Calculated properties

- Cd3HgTe2Se2 (Pm): DFT (r2SCAN) (remark: doubtful: it includes the strain energy of another functional's geometry) enthalpy of formation -0.54 eV per atom
- Hg6S5Se (P3m1): r2SCAN0 computed Eg^dir 0.824 eV
- Fe2Pt3Ni3 (P4mm, tetragonal): AM05 DOS within ~0.2 eV of EF 0.885 states/eV per atom, spin polarization around the Fermi energy -55.61 %, maximum local spin moment 2.995 μB
- ordered In0.5Ga0.5Sb (Cm, monoclinic), Cm configuration, 56% heteroatomic pairs: DFT (LDA) energy relative to the Cm ordering with 39% unlike pairs -2.746 meV/atom